Cs2CrI4 in I4/mmm was studied in r2SCAN+U+rVV10, where its formation energy per atom equals -1.27 eV atom⁻¹.

NbH₁₀C₄OS₂Cl₃ in P1, No. 1 was studied in r2SCAN+rVV10, where its formation energy per atom equals -0.59 eV atom⁻¹.

Within r2SCAN meta-GGA, Ba₃Ir₄Sn₄ in I4̄3m, No. 217 is found to have a formation energy per atom of -0.55 eV atom⁻¹.

Within r2SCAN meta-GGA, YAuOTe in Cmme, No. 67 is found to have a formation energy per atom of -1.98 eV atom⁻¹.

Ta₂Ru₅AlB₂ in P4/mbm, No. 127 was studied in r2SCAN meta-GGA, where its formation energy per atom equals -0.66 eV atom⁻¹.

Within r2SCAN meta-GGA, LaMnPdSi2 in I-4m2 is found to have a formation energy per atom of -0.82 eV atom⁻¹.

ordered Mg₀.₇₅Zn₀.₂₅Pd₃ in P4/mmm, No. 123 was studied in r2SCAN meta-GGA, where its formation energy per atom equals -0.42 eV atom⁻¹.

HfRuSb in F4̄3m, No. 216 was studied in r2SCAN meta-GGA, where its formation energy per atom equals -0.60 eV atom⁻¹.